Calculated properties

Zr3Pd3Sb4 [I-43d] (at 300 K) was studied in DFT (r2SCAN), where its median mean free path of heat carriers equals 32 nm, its median phonon group velocity (heat-carrying modes) equals 2.2 km/s and its κ-weighted median phonon relaxation time equals 14 ps.

alpha-yttrium disilicate (at 300 K) was studied in DFT (r2SCAN), where its median mean free path of heat carriers equals 8.5 nm, its median phonon group velocity (heat-carrying modes) equals 2.7 km/s and its κ-weighted median phonon relaxation time equals 2.9 ps.

Within DFT (r2SCAN), Ga4SnO7 [Pmn21] (at 300 K) is found to have a median mean free path of heat carriers of 44 nm, a median phonon group velocity (heat-carrying modes) of 2.2 km/s and a κ-weighted median phonon relaxation time of 18 ps.

Within DFT (r2SCAN), Pd3Si [Pnma] (at 600 K) is found to have a median mean free path of heat carriers of 5.1 nm, a median phonon group velocity (heat-carrying modes) of 2.0 km/s and a κ-weighted median phonon relaxation time of 2.4 ps.

LaTaN3 [Cm] (at 300 K) was studied in DFT (r2SCAN), where its median mean free path of heat carriers equals 37 nm, its median phonon group velocity (heat-carrying modes) equals 2.9 km/s and its κ-weighted median phonon relaxation time equals 13 ps.

Within r²SCAN+U, LaFeTeO6 [P-31c] (at 600 K) is found to have a median mean free path of heat carriers of 9.4 nm, a median phonon group velocity (heat-carrying modes) of 2.6 km/s and a κ-weighted median phonon relaxation time of 3.4 ps.

CaSnRuO6 [P-31c] (at 300 K) was studied in DFT (r2SCAN), where its median mean free path of heat carriers equals 32 nm, its median phonon group velocity (heat-carrying modes) equals 2.7 km/s and its κ-weighted median phonon relaxation time equals 11 ps.

Within DFT (r2SCAN), BaB4S7 [Pmn21] (at 600 K) is found to have a median mean free path of heat carriers of 28 nm, a median phonon group velocity (heat-carrying modes) of 3.0 km/s and a κ-weighted median phonon relaxation time of 9.0 ps.

Within DFT (r2SCAN), SmZrF7 [P21/c] (at 300 K) is found to have a median mean free path of heat carriers of 17 nm, a median phonon group velocity (heat-carrying modes) of 2.7 km/s and a κ-weighted median phonon relaxation time of 6.5 ps.

Within DFT (r2SCAN), K2Cu3US5 [Cmcm] (at 300 K) is found to have a median mean free path of heat carriers of 14 nm, a median phonon group velocity (heat-carrying modes) of 1.8 km/s and a κ-weighted median phonon relaxation time of 8.7 ps.

Ag2InGaTe2Se2 [C2] (at 300 K) was studied in r²SCAN+rVV10, where its median mean free path of heat carriers equals 5.6 nm, its median phonon group velocity (heat-carrying modes) equals 1.4 km/s and its κ-weighted median phonon relaxation time equals 4.6 ps.

Within DFT (r2SCAN), TbMoO4Cl [C2/m] (at 300 K) is found to have a median mean free path of heat carriers of 16 nm, a median phonon group velocity (heat-carrying modes) of 2.6 km/s and a κ-weighted median phonon relaxation time of 5.0 ps.

LaNiIO6 [P312] (at 300 K) was studied in DFT (r2SCAN), where its median mean free path of heat carriers equals 31 nm, its median phonon group velocity (heat-carrying modes) equals 2.9 km/s and its κ-weighted median phonon relaxation time equals 10 ps.

Ba4In2Se2S5 [P4/mbm] (at 300 K) was studied in r²SCAN+rVV10, where its median mean free path of heat carriers equals 24 nm, its median phonon group velocity (heat-carrying modes) equals 1.9 km/s and its κ-weighted median phonon relaxation time equals 12 ps.

V2OF5 [P1] (at 300 K) was studied in r²SCAN+U, where its median mean free path of heat carriers equals 15 nm, its median phonon group velocity (heat-carrying modes) equals 3.1 km/s and its κ-weighted median phonon relaxation time equals 4.4 ps.

KGeON [Pca21] (at 300 K) was studied in DFT (r2SCAN), where its median mean free path of heat carriers equals 33 nm, its median phonon group velocity (heat-carrying modes) equals 3.0 km/s and its κ-weighted median phonon relaxation time equals 8.8 ps.

Within DFT (r2SCAN), bixbyite lutetium oxide (at 300 K) is found to have a median mean free path of heat carriers of 160 nm, a median phonon group velocity (heat-carrying modes) of 2.5 km/s and a κ-weighted median phonon relaxation time of 56 ps.

Within DFT (r2SCAN), Cs4Pa3O10 [I4/mmm] (at 600 K) is found to have a median mean free path of heat carriers of 5.3 nm, a median phonon group velocity (heat-carrying modes) of 2.3 km/s and a κ-weighted median phonon relaxation time of 3.0 ps.

Within DFT (r2SCAN), A15 Mo3Ge [Pm-3n] (at 300 K) is found to have a median mean free path of heat carriers of 36 nm, a median phonon group velocity (heat-carrying modes) of 2.9 km/s and a κ-weighted median phonon relaxation time of 15 ps.

Li2CrVO4 [C2/m] (at 300 K) was studied in r²SCAN+U, where its median mean free path of heat carriers equals 17 nm, its median phonon group velocity (heat-carrying modes) equals 4.6 km/s and its κ-weighted median phonon relaxation time equals 3.6 ps.

Within r²SCAN+rVV10, FeVSe2 [P-4m2] (at 600 K) is found to have a median mean free path of heat carriers of 22 nm, a median phonon group velocity (heat-carrying modes) of 2.1 km/s and a κ-weighted median phonon relaxation time of 8.9 ps.

Within DFT (r2SCAN), BaCr4S7 [P21/c] (at 600 K) is found to have a median mean free path of heat carriers of 2.4 nm, a median phonon group velocity (heat-carrying modes) of 1.8 km/s and a κ-weighted median phonon relaxation time of 1.5 ps.

Within DFT (r2SCAN), La3In2Ga3O12 [Ia-3d] (at 600 K) is found to have a median mean free path of heat carriers of 54 nm, a median phonon group velocity (heat-carrying modes) of 3.0 km/s and a κ-weighted median phonon relaxation time of 16 ps.

Within r²SCAN+U, CaMnSbO6 [P-31c] (at 300 K) is found to have a median mean free path of heat carriers of 26 nm, a median phonon group velocity (heat-carrying modes) of 2.9 km/s and a κ-weighted median phonon relaxation time of 7.8 ps.